Simulation summary

We ran RPBE on a Si_3≡Si• defect near the interface of the HfO2/SiO2/Si(001) stack (0.6 Å into the Si from interface 4, the lower (001) face of Si against SiO2, total charge 0, reaction: Si-H + H2O → Si-OH + H2) (remark: one path at one site in one model; an end point may not be fully relaxed; not checked against measurements) and found that its energy of the transition state with respect to a lone neutral passivated site and a free H2O molecule is 2.38 eV.